formula	system	method	remark	mean phonon-defect scattering rate τ⁻¹ at 0.5 THz from the force-constant perturbation VK alone [ns⁻¹]	mean phonon-defect scattering rate τ⁻¹ at 1 THz from the force-constant perturbation VK alone [ns⁻¹]	mean phonon-defect scattering rate τ⁻¹ at 1.5 THz from the force-constant perturbation VK alone [ns⁻¹]	mean phonon-defect scattering rate τ⁻¹ at 2 THz from the force-constant perturbation VK alone [ns⁻¹]	mean phonon-defect scattering rate τ⁻¹ at 3 THz from the force-constant perturbation VK alone [ns⁻¹]	mean phonon-defect scattering rate τ⁻¹ at 4 THz from the force-constant perturbation VK alone [ns⁻¹]
zinc blende aluminum arsenide	Li_Al, charge -2, no free-carrier scattering, 1e20 defects/cm³	HSE06 (partly with r2SCAN force constants) + T-matrix and Boltzmann transport	the same calculation in r2SCAN missed its lab check on dopants that give free carriers; the defect's scattering is probably a little low; the change in the bonds probably reaches beyond the atoms calculated	0.024	0.44	3.4	37	79	69